compound & system & method & remark & reaction energy (final less initial state) [eV] \\
\hline
a Si dangling bond (backed by two C and one O) near the interface of SiO2 on 3C-SiC(001) & 0.8 Å into the 3C-SiC from interface 1, total charge 0, reaction: Si• + H2 → Si-H + H & RPBE & one path at one site in one model; the reactants have a lower arrangement; the products have a lower arrangement; the same calculation in HSE06 missed its lab check & 0.87 \\
As DB (AsGaIn back-bonded) near Al2O3/In0.5Ga0.5As(001) with As termination & 1.4 Å into the In0.5Ga0.5As from interface 2, the lower As-terminated (001) face of In0.5Ga0.5As against Al2O3, total charge 0, reaction: among the atoms of As• + H2S, a step that forms As-S & r²SCAN & one path at one site in one model; the start was held apart, and is no minimum; not checked against measurements & -0.32 \\
Si dangling bond back-bonded to two Si and one O near the HfO2/Si(001) interface & 0.4 Å into the Si from interface 1, the upper (001) face of Si against HfO2, total charge 0, reaction: Si-H + H2O → Si-OH + H2 & r²SCAN+rVV10 & one path at one site in one model; the reactants have a lower arrangement; the start differs between HSE06 and r2SCAN; not checked against measurements & -1.09 \\
non-defective O atom near the GeO2/Ge(001) interface & 0.6 Å into the amorphous GeO2 from interface 1, total charge +1, reaction: H in a bond of the channel → H on the interface's O & r²SCAN & one path at one site in one model; an end point may not be fully relaxed; the reactants have a lower arrangement; not checked against measurements & -1.25 \\
an O vacancy near the interface of amorphous La2O3 on amorphous SiO2 & 0.3 Å into the amorphous SiO2 from interface 1, total charge +2, reaction: H in the O vacancy + H on a nearby anion → the vacancy + H2 & r²SCAN & one path at one site in one model; the end was held apart, and is no minimum; the reactants have a lower arrangement; not checked against measurements & 1.78 \\
ordinary Al-O bond near the interface of Al2O3 with 4H-SiC(0001) & 1.3 Å into the amorphous Al2O3 from interface 1, the Si face, (0001), of 4H-SiC against Al2O3, total charge 0, reaction: among the atoms of Al-O + HF, a step that breaks O-H and forms O-H & r²SCAN & one path at one site in one model; not checked against measurements & 0.39 \\
a Ge dangling bond (backed by three Ge) near the interface of HfO2 on Ge(001) & 0.6 Å into the Ge from interface 1, the upper (001) face of Ge against HfO2, total charge 0, reaction: Ge• + HCl → Ge-Cl + H & HISS & one path at one site in one model; the released atom ends up bonded, not free; an end point may not be fully relaxed; the path dips below its start; not checked against measurements & 0.13 \\
a regular Si-Si bond near the interface of SiO2 on Si0.5Ge0.5(001) strained to Si & 1.6 Å into the Si0.5Ge0.5 from interface 1, total charge 0, reaction: Si-Si + HCl → Si-Cl + H-Si & HSE06 & one path at one site in one model; not checked against measurements & 0.53 \\
O vacancy close to the o-Hf0.5Zr0.5O2(100)/a-Al2O3 heterointerface & 5.9 Å into the orthorhombic Hf0.5Zr0.5O2 from interface 1, total charge 0, reaction: among the atoms of the O vacancy + H2, a step that breaks Zr-H and Hf-H and forms Hf-H & HSE06 & one path at one site in one model; the start was held apart, and is no minimum; not checked against measurements & -0.83 \\
unsaturated bond on a Ga atom bonded to three N atoms, close to the interface of SiO2 on the polar faces of GaN & 0.7 Å into the GaN from interface 1, the Ga face, (0001), of GaN against SiO2, total charge 0, reaction: among the atoms of Ga-H + HF, a step that breaks Ga-O and F-H and forms Ga-F and H-H & HISS & one path at one site in one model; the H2 is bound to the site; an end point may not be fully relaxed; the path dips below its end; not checked against measurements & -0.68 \\
unsaturated bond on a Ga atom bonded to three N atoms, close to the interface of SiO2 on the polar faces of Al0.25Ga0.75N & 0.6 Å into the Al0.25Ga0.75N from interface 1, the metal face, (0001), of Al0.25Ga0.75N against SiO2, total charge 0, reaction: among the atoms of Ga-H + H′2, a step that breaks Ga-H and H-H and forms Ga-O and H-H & r²SCAN & one path at one site in one model; the H2 is bound to the site; the products have a lower arrangement; not checked against measurements & 0.53 \\
near-interfacial V_O in an amorphous Al2O3/SiO2 bilayer, both layers amorphous & 6.1 Å into the amorphous SiO2 from interface 1, total charge +1, reaction: among the atoms of Si-H-Si, a step that breaks Si-H and forms O-H & HISS & one path at one site in one model; may include a change elsewhere in the stack; not checked against measurements & 2.43 \\